- La2Se2Po in C2/m: DFT-PBEsol low-frequency dielectric constant 17.3
- sodium stannate in C2/c: r²SCAN+D3(BJ) low-frequency dielectric constant 6.0
- In2GaAlP4 in Cm: r²SCAN+D4 low-frequency dielectric constant 11.4
- Na3LiSr2Se4 in Cm: DFT-PBEsol low-frequency dielectric constant 10.2
- In4SnO8 in C2/m, uniaxial strain ε = -0.8% along [001]: DFT-PBEsol (remark: doubtful) low-frequency dielectric constant 11.3
- Si2SO3 in C2: r²SCAN+D3(BJ)-ATM low-frequency dielectric constant 4.8
- SrZn2F6 in P-31m, uniaxial strain ε = +2% along [1-100]: DFT-PBEsol low-frequency dielectric constant 7.9
- ordered SrS0.75Se0.25 in P4/mmm, at p = 0.5 GPa: DFT (r2SCAN) low-frequency dielectric constant 10.5
- palladium selenate in C2/c, uniaxial strain ε = +1.2% along [100]: DFT-PBEsol low-frequency dielectric constant 6.3
- Sc3In3GaN7 in R3m: DFT (r2SCAN) low-frequency dielectric constant 49.7
- BaSr2CaTe4 in P2/m: DFT-PBEsol low-frequency dielectric constant 12.9
- LiTiRhPb in F-43m, fixed LiZrRhPb cell: DFT-PBEsol (remark: doubtful) low-frequency dielectric constant 43.3
- Mg4SiGeO8 in P3m1: DFT (r2SCAN) low-frequency dielectric constant 7.8
- BaSr5Si2O10 in Fmm2, biaxial ε∥ = -1.2%, (001) plane: DFT-PBEsol low-frequency dielectric constant 24.2
- LuScSe2O6F2 in Pm: DFT (r2SCAN) low-frequency dielectric constant 9.5
- barium zirconate in I4/mcm, under +1.5% shear between [110] and [001]: r²SCAN+D3(BJ)-ATM low-frequency dielectric constant 49.2; vs expt.: unstrained BaZrO3 (Pm-3m): static permittivity = 40 (ceramic, at 7 GHz)